Simulation summary

amorphous Si3N4 surface with 4.3 NH2 and 4.3 NH groups per nm², F atom (bonded to Cl; accepting an H bond from N; one of 3 alike) of intact adsorbed ClF3, coverage = 0.86/nm2 by HSE06 ΔSCF on r2SCAN+rVV10 geometries (remark: not checked against measurements; one small patch, and a learned potential made the glass; the surface is metastable, as it has a lower form; at best metastable, as a reacted form is lower; less sure, as electrons probably drifted into a level that the hole pulls down) -> F 1s chemical shift referenced to gas-phase ClF3, mean of 3 F bonded to Cl -4.87 eV
monoclinic HfO2 (space group P21/c), Ti on Hf's site next to interstitial Li, charge 0, spin 1/2, about C1 symmetry, nucleus: Li with 5 O at 1.86 to 2.10 Å, 1 Ti at 2.31 Å and 1 Hf at 2.66 Å, part of the defect, 2.31 Å from the atom with the most spin by PBEsol on HSE06 geometries -> ⁷Li Fermi contact coupling A_iso 15.7 MHz, ⁷Li dipolar hyperfine coupling T (A∥ = a_iso + 2T) 3.58 MHz, ⁷Li quadrupolar coupling constant CQ -0.19 MHz, site spin magnetisation (Voronoi-cell integration) 0.041 electrons